pristine Ni(111), ordered monolayer of the carboxylic acid C12H24O2 (R-COOH → RCOO* + ½ H2, R = undecyl), coverage 3.85 molecules nm⁻², 1 per surface cell by optB88-vdW on rev-vdW-DF2 geometries (remark: not checked against measurements; noisy by about 0.05 eV) => Φ_bare 5.39 eV
aqueous-phase Ge–O hydrolysis of GeF3-OSiH3, a cluster mimicking the oxide on SiGe, with H3O⁺ as the acid, 3 additional explicit water molecules, 1 M etchant, associative mechanism by PBE0-D3(BJ)/SMD//B3LYP-D4 (remark: this method missed its lab check; no saddle was found, so a constrained structure stands in for it) => Gibbs free energy of the first transition state (Ge-O bond formation and H transfer) relative to the separated reactants at 25 °C 37.9 kJ/mol
amorphous GaZnO_x (Ga/Zn = 1/2), Zn atom (bonded to 4 O at 1.94 to 2.02 Å) (the lower in coupling of 2 such), non-defective cell, melt-quench realization 7 by r2SCAN with semicore states (remark: such values missed their lab check; a learned potential made the glass) => ⁶⁷Zn quadrupole coupling C_Q (eQV_zz/h) -15.3 MHz
RhH(PF3)4(ads) → Rh(PF3)4(ads) + H(ads) on Rh(111) at a CO precoverage of 5.7 nm⁻², slab cell with a surface area of 1.57 nm² by rev-vdW-DF2 (remark: this method missed its lab check on clean surfaces' barriers) => E_a from the adsorbed reactant 0.23 eV
ZnInGaO4 (R3m), iron substitutional on indium (FeIn), ordered configuration, +1 charge state, 4 unpaired spins by PBEsol (remark: its small supercell probably lowers the symmetry) => smallest eigenvalue of the on-site force-constant matrix of Fe 8.7 eV/Å², on-site force constant of Fe along the intermediate principal axis 18.3 eV/Å², on-site force constant of Fe along the stiffest direction 21.2 eV/Å²
pristine Ti(0001), ordered monolayer of the thiol C18H38S (R-SH → RS* + ½ H2, R = octadecyl), coverage 5.39 molecules nm⁻², 2 per surface cell by r2SCAN+rVV10 on rev-vdW-DF2 geometries (remark: not checked against measurements; r2SCAN+rVV10's magnetism here may be an artefact; without spin, though the layer may be magnetic) => ΔE_rxn per molecule (vs uncoated surface + gas, negative if favourable) -4.53 eV
F/a-SiO2 at 4.1 F atoms nm⁻², C atom (bonded to 2 H, C and P) of intact adsorbed BuPO3H2, areal coverage of 0.69 per square nanometer by r2SCAN+rVV10 (remark: one small patch, and a learned potential made the glass; the surface is metastable, as it has a lower form) => min. C-H bond distance 1.09 Å, length of the longest carbon–hydrogen bond 1.10 Å, C-C bond distance 1.53 Å, length of the C–P bond 1.78 Å, height above the topmost non-hydrogen atom of the adsorbate-free surface 0.0 Å
alpha-Al2O3 (R-3c), C on Al's site next to Ga on Al's site, charge +2, spin 1/2, about C1 symmetry, nucleus: O with 4 Al at 1.88 to 2.04 Å, 2.43 Å from the atom with the most spin by HSE06 => ¹⁷O principal hyperfine coupling constant (smallest in magnitude) 3.60 MHz, principal component of A(¹⁷O) with the second-largest magnitude 3.74 MHz, principal component of A(¹⁷O) with the largest absolute value -82.5 MHz, core correction A_1c to the ¹⁷O Fermi-contact hyperfine coupling 23.9 MHz
reaction Ru(Me-amd)2(CO)2* → Ru(CH3NC(CH3)NCH2)(Me-amd)(CO)2* + H* on Ru(0001) precovered with 12.6 Si per nm², 1.59 nm² cell, Me-amd: N,N'-dimethylacetamidinate by optB88-vdW//rev-vdW-DF2 (remark: the same calculation in rev-vdW-DF2 missed its lab check on clean surfaces' barriers; the layer has a lower arrangement that the search missed; the surface itself rearranges; the search may have missed a lower arrangement of the layer) => transition-state energy referenced to the vapor-phase reactant -0.53 eV
ordered Hf0.5Zr0.5O2 (Pc), oxygen self-interstitial (O_i), spin state with total moment 0 μB for defect charge 0 and 1 μB for defect charge -1 by HISS (remark: one charge is never the lowest (negative U)) => mass-weighted atomic displacement between the relaxed 0 and -1 charge states 3.65 amu^½ Å, maximum atomic displacement between charge states 0 and -1 0.43 Å
dissociation of adsorbed NiCl2 into adsorbed NiCl and Cl on CH3-precovered Al/Ni-terminated NiAl(110) (7.5 CH3/nm²), slab cell with a surface area of 0.94 nm² by rev-vdW-DF2 (remark: this method missed its lab check on clean surfaces' barriers; the layer rearranges into a higher form than its reference, and a lower one may exist; the layer has a lower arrangement that the search missed; the saddle has no imaginary mode on a rigid slab; the barrier may be too low, as DFT didn't follow the whole path) => E_a from the adsorbed reactant 0.56 eV
Mg interstitial defect in hydrogenated a-C with 36 at.% H, charge q = +1, E_F − E_VBM = E_g/2, mean of the per-cell minimum-energy sites by HSE06 on r2SCAN geometries (remark: not checked against measurements; the glass is a bond-switching model; charge or spin leaves the guest in some cells) => solution energy relative to a free magnesium atom 0.36 eV
amorphous InZnO_x (In/Zn = 1/3), Zn atom (bonded to 5 O; 3.57 Å from the defect) at an O vacancy (charge +2; the missing O was bonded to 1 In and 3 Zn; nearest metals Zn at 2.4 Å, In at 2.4 Å, Zn at 2.5 Å, Zn at 2.7 Å and Zn at 2.9 Å) by LAK on r2SCAN geometries (remark: such values missed their lab check; a learned potential made the glass; the sign means little, as η is near 1) => ⁶⁷Zn quadrupole coupling C_Q (eQV_zz/h) 18.7 MHz
Ir (Fm-3m), O_Ir–S_Ir defect pair, with both O and S off-center,, 108 sites, O–S distance 5.41 Å, site-to-site distance 4.72 Å, zero shared host neighbours, O 3-fold and S 4-fold coordinated by Ir by PBEsol on rescaled r2SCAN geometries (remark: the same calculation in r2SCAN missed its lab check on indium's pairs in Cu and Ag; may include binding to the vacancies beside the guests) => binding energy (positive for attraction) 0.015 eV
the gas-phase protolysis SiH2I2 + (CH3)2NNH2 → SiHI2NHN(CH3)2 + H2 by transition-state theory with Eckart tunneling on ωB97M-V//ωB97X-D3(BJ) (remark: this method missed its lab check on rates) => log10 of the bimolecular rate constant in cm³/(molecule·s) at 100 °C (high-pressure limit) -34.1, log10 of the bimolecular rate constant in cm³/(molecule·s) at 200 °C (high-pressure limit) -30.4, log10 of the bimolecular rate constant in cm³/(molecule·s) at 300 °C (high-pressure limit) -27.9, log10 of the bimolecular rate constant in cm³/(molecule·s) at 400 °C (high-pressure limit) -26.1
Sc(Me-amd)3 adsorbed on Al/Sc-terminated Al3Sc(111) precovered with 2.5 CH3CH(CH2)CH3 per nm², 2.03 nm² cell, Me-amd: N,N'-dimethylacetamidinate by RPBE//rev-vdW-DF2 (remark: the same calculation in rev-vdW-DF2 missed its lab check on clean surfaces) => adsorbate binding energy (negative = attractive) 2.57 eV, adsorption energy relative to that on the clean surface (positive = destabilized) 2.33 eV
SiH4* → SiH3* + H* elementary reaction on Si-terminated IrSi ((011) facet, axes b < a < c) with an Cl precoverage of 8.9 per nm², slab cell with a surface area of 1.57 nm² by r2SCAN+rVV10//rev-vdW-DF2 (remark: the same calculation in rev-vdW-DF2 missed its lab check on clean surfaces' barriers) => E_a from the adsorbed reactant 0.22 eV, reverse reaction barrier with respect to separately adsorbed products 2.31 eV
hexagonal La2O3 (P-3m1), nitrogen–silicon complex (NO–SiLa), charge +3, spin 1/2, on the O site with 4 La at a mean 2.39 Å, about C1 symmetry, nucleus: O with 5 La at 2.41 to 2.99 Å, 3.13 Å from the atom with the most spin by r2SCAN on HSE06 geometries => C_Q(¹⁷O) 0.93 MHz, spin density integrated over the atom's Voronoi cell 0.031 electrons
Mo-doped rutile GeO2 (P42/mnm) with 6.25% of the Ge sites substituted (2.2×10²¹ cm⁻³), non-SOC calculation, ordered array of neutral impurities, host at its undoped r2SCAN lattice constants by TASK on r2SCAN geometries (remark: not checked against measurements; other states lie between the host-like edges) => calculated doping-induced change in the separation of the host-like conduction and valence band edges 0.309 eV
zinc-blende GaAs (F-43m), carbon–lithium complex (C_As–Li_i), charge 0, atom: Ga with 1 C at 2.10 Å, 3 As at 2.48 to 2.59 Å and 1 Li at 2.62 Å, 2.1 Å from the defect by PBEsol ΔSCF on r2SCAN geometries (remark: such values missed their lab check, which had only other elements; one k-point can split like atoms by about 0.3 eV) => Ga 2p core-electron binding energy shift (ΔCEBE) relative to the pristine lattice 0.03 eV
β-Si3N4(0001) with 6.0 F and 6.0 NH per nm², etch step (*N)2(*NH)SiF + HF(g) + H2O(g) → (*N)(*NH)SiF2 + *NH + H2O(g) (HF breaking the Si-N back bond (to *N), with H2O as the proton's relay), 1.50 nm² cell by r2SCAN+rVV10 (remark: one edge is a state of the slab's back) => E_HOMO − E_vac of the slab before reaction -6.26 eV, lowest unoccupied level of the slab relative to the vacuum level before reaction -1.67 eV, vacuum-referenced energy of the slab's highest occupied state after reaction and desorption of any volatile product -6.26 eV, lowest unoccupied energy level of the slab relative to vacuum after the reaction step and removal of any gaseous product -1.64 eV
Cr on free-standing pristine 1L 1H-MoS2 under +4% biaxial strain (tensile) by RPBE on r2SCAN+rVV10 geometries (remark: not checked against measurements; assumes that the spin changes freely) => barrier to cross the sheet from its landing position 1.57 eV
a parallel bilayer of WGe2N4 in AbBcBbA BcCaCcB stacking, sites lettered from the bottom, anions in capitals by optB86b-vdW (remark: not checked against measurements) => valence band edge E_v relative to the vacuum above the top surface -5.343 eV, conduction band edge E_c relative to the vacuum level on the upper side -4.188 eV
ordered In0.125Al0.875N (Cm), niobium substitutional on aluminum (NbAl), atomically ordered alloy, substitution at the 4b Wyckoff site, 4 neighbouring N atoms, average site–N distance 1.90 Å by r2SCAN with HSE06 band edges (remark: less sure for a partly filled d or f shell; the host's gap may be too narrow) => ε(+/2+) − E_v 2.69 eV, E_c − ε(+/2+) 1.84 eV, ε(0/+) − E_v 3.50 eV, donor ionization energy (0/+) 1.03 eV
an extra Ca atom in amorphous SiOCN with 11% H, charge +2, Fermi level at mid-gap, mean over cells' lowest sites by HSE06 on r2SCAN geometries (remark: not checked against measurements; the glass is a bond-switching model) => solution energy relative to a free calcium atom -3.25 eV
product complex of the gas-phase silylation Ni(CH2CHCH2)Cp + Si2Cl6 → Ni(SiCl3)Cp + SiCl3CH2CHCH2, spin singlet by ωB97X-D3(BJ) => r(Ni–C) of the scissile bond 1.99 Å, Mayer bond order for the nickel–carbon bond that undergoes cleavage in the reaction 1.31, interatomic distance for the Si–Si bond that undergoes cleavage 4.49 Å, MBO(Si–Si), bond broken by the reaction 0.00, nickel–silicon distance for the bond that the reaction forms 2.18 Å, Ni-Si MBO (bond formed on reaction) 0.89
reaction Hf(N(CH3)2)3(Cp)* → Hf(CH3NCH2)(N(CH3)2)2(Cp)* + H* on Si-terminated HfSi(210) (axes b < c < a) by optB88-vdW//rev-vdW-DF2 (remark: this method puts whole depositions too far uphill) => ΔE_r (each adsorbed species calculated separately) -0.33 eV
beta-Ga2O3 (C2/m), Ge on Ga's site next to interstitial H, charge 0, on the Ga site with 4 O at 1.84 to 1.87 Å, atom: O with 1 Ge at 1.85 Å and 2 Ga at 1.87 to 2.03 Å, 1.9 Å from the defect by r2SCAN => net Bader charge on O in the ground state -1.29 e, change in O Bader charge relative to the perfect crystal 0.01 e
amorphous indium gallium zinc oxide with an atomic ratio of In:Ga:Zn = 1:2:1, O atom (neighbours Ga at 1.85 Å (which has 4 O), Zn at 1.88 Å (4 O), In at 2.09 Å (5 O)), quenched structure 8 without defects, reorganized into a lower-energy form, spectrum broadened by 1 eV, energy scale aligned using the measured ZnO peak by r2SCAN with half a core hole (remark: such values missed their lab check; a learned potential made the glass) => oxygen K-edge photoabsorption onset (defined by σ reaching 0.25 Mb) 532.07 eV, E_centroid (O K-edge XAS, 528–548 eV) 538.83 eV, X-ray absorption peak energy E_p (O K edge, 1st of 4 peaks) 534.4 eV, O K-edge NEXAFS peak energy (2nd peak out of 4) 536.3 eV, energy of the 3rd of 4 absorption maxima at the oxygen K edge 537.8 eV, 4th peak energy in O K-XANES (of 4 peaks) 544.9 eV
2H-AlN, phosphorus substitutional on aluminum (PAl), total magnetic moment 1 μB for q = +1 and 0 μB for q = 0, metastable configuration at q = +1 by HSE06 + one-dimensional multiphonon theory (remark: one charge is never the lowest (negative U); such values missed their lab check badly, and real capture can be far faster) => direct multiphonon electron capture cross-section at 300 K, charge state +1 5.5e-14 cm², direct multiphonon electron capture cross-section at 150 K, charge state +1 7.1e-14 cm², direct multiphonon electron capture cross-section at 450 K, charge state +1 5.4e-14 cm², direct multiphonon electron capture coefficient at 300 K for the defect in charge state +1 1.2e-06 cm³/s, apparent activation energy for thermally activated electron capture, from σ_n(T) near 300 K, capture at charge +1 0.00 eV
amorphous InGaO_x (In/Ga = 1/5), Ga atom (bonded to 4 O; to 5 O without the defect; 3.83 Å from the defect) at interstitial H (charge -1; as a hydroxyl; nearest metals Ga at 2.3 Å, Ga at 2.5 Å, Ga at 2.6 Å, Ga at 2.7 Å and Ga at 2.7 Å) by r2SCAN (remark: not checked against measurements; a learned potential made the glass; metals trap two of the electrons, and in HSE06 such forms are almost never as stable as charge +1; includes a lasting rearrangement of the glass; without the cell's charged background, about 0.2 eV higher per unit of positive charge; with the core hole its sign may differ) => initial-state chemical shift of the Ga 1s binding energy from its mean in the defect-free film 0.25 eV, Ga 1s binding energy shift in the initial-state approximation, relative to the same atom without the defect 0.36 eV
silyl-transfer reaction WBr5 + SiH2Cl2 → W(SiHCl2)Br4 + HBr in the gas phase by PBE0-D3(BJ)//ωB97X-D3(BJ) (remark: not checked against measurements; strong spin-orbit coupling is left out) => enthalpy of activation at 298 K (doublet pathway, from separated reactants) 90.7 kJ/mol